First-principles data

Fe₁₁Ni₉Si₁₂ (space group Amm2) by GGA-PBEsol → bulk modulus 204 GPa
Ti6Fe7Zn5 (space group P-3m1) by r²SCAN → D_calc 6.70 g/cm3, formation energy with respect to competing phases 28 meV/atom, crystal binding energy relative to isolated atoms 4.01 eV atom⁻¹, total DOS at the Fermi energy 0.56 per eV per atom
NiMo₂O₇ (space group I4₁/amd) by r²SCAN+U+rVV10 → calculated smallest direct band-gap energy E_g,dir 1.67 eV
RhTiS₃ (space group P3̄1m) by r²SCAN+rVV10 → magnetic moment per atom 0.00 μ_B/atom
YAl3N4 (space group Pca21) by r²SCAN → magnetic moment per atom 0.00 μ_B/atom
Sm₂NiGeRu₂O₁₂ (space group P312) by r²SCAN+rVV10 → bulk modulus 173 GPa
CoSbF₆ (space group R3̄) by r²SCAN+U+rVV10 → magnetic moment per atom 0.00 μ_B/atom
Fe3GaO4F4 (space group Pm) by r²SCAN+U → bulk modulus 156 GPa
CsSrRhH₆ (space group F4̄3m) by HSE → calculated smallest direct band-gap energy E_g,dir 4.03 eV, calculated electronic band gap E_g with SOC included 3.98 eV
SiB2CS2 (space group R-3m) by r²SCAN+rVV10 → modulus of elasticity in shear 57 GPa, Young's modulus 136 GPa
BeB₉O₁₃(OH)₃ (space group P1) by r²SCAN → D_calc 2.94 g/cm3, formation energy with respect to competing phases 31 meV/atom, crystal binding energy relative to isolated atoms 6.19 eV atom⁻¹
Co3C (space group Pnma) by r²SCAN → modulus of elasticity in shear 70 GPa, Young's modulus 192 GPa